compound  system  theory  remark  result
amorphous SiO2 with 4.1×10¹⁴ OH/cm²  reaction O-H* + Ir(MeCp)(chd) → O-Ir(chd)* + MeCpH (Ir(MeCp)(chd) = (1,3-cyclohexadiene)(methylcyclopentadienyl)iridium) at a full inhibitor layer of (dimethylamino)trimethylsilane (bound by SiMe3(NMe2) + H* → SiC3H9* + C2H7N; 2.8 per nm²), less one molecule per cell,, simulation cell cross-section 1.45 nm²  rev-vdW-DF2//r²SCAN+rVV10  not checked against measurements; one patch of a glass that a learned potential made; the slab has a lower form  transition-state energy (relative to the separated reactants) 1.35 eV; activation barrier (from the adsorbed state) 1.97 eV; shift of the transition-state energy by the inhibitor (inhibited less uninhibited surface, each at its best site) 0.57 eV; reaction energy (from the separated reactants to the adsorbed products) 0.67 eV; reaction energy (from the separated reactants to the separated products) 1.35 eV
W (110), bare  reaction Mo(cht)(CO)3 → Mo(cht)(CO)2* + CO* (Mo(cht)(CO)3 = tricarbonyl(cycloheptatriene)molybdenum) at a full inhibitor layer of butylphosphonic acid (bound by BuPO3H2 → PC4H10O3* + ½ H2; 5.4 per nm²), simulation cell cross-section 1.48 nm²  optB88-vdW//r²SCAN+rVV10  not checked against measurements; a structure isn't fully relaxed; from a constrained structure, not a true saddle  transition-state energy (relative to the separated reactants) 8.01 eV; activation barrier (from the adsorbed state) 8.82 eV; shift of the transition-state energy by the inhibitor (inhibited less uninhibited surface, each at its best site) 12.83 eV
Ru (0001), bare  reaction Hf(MeCp)2Me2 → HfC7H10* + C6H7* + CH3* (in which further bonds part too; Hf(MeCp)2Me2 = dimethylbis(methylcyclopentadienyl)hafnium), simulation cell cross-section 1.57 nm²  r²SCAN+rVV10  this method missed its lab check on barriers; a higher saddle may lie on the way; a lower path may exist; other bonds change too; the saddle may be that of another motion  transition-state energy (relative to the separated reactants) -2.93 eV
(0001) surface of wurtzite CoO bearing 5.7 bridging OH groups per square nanometre, representing cobalt native oxide  reaction O-[C6H11]* + Hf(NMe2)4 → O-Hf(NMe2)3* + [C6H11]NMe2* (Hf(NMe2)4 = tetrakis(dimethylamido)hafnium) at a full inhibitor layer of 3-hexyne (bound by hexyne + H* → C6H11*; 2.8 per nm²), less one molecule per cell,, simulation cell cross-section 1.40 nm²  optB88-vdW//r²SCAN+rVV10  not checked against measurements; an unconfirmed saddle; this method nearly closes the oxide's gap  transition-state energy (relative to the separated reactants) 0.28 eV; activation barrier (from the adsorbed state) 1.47 eV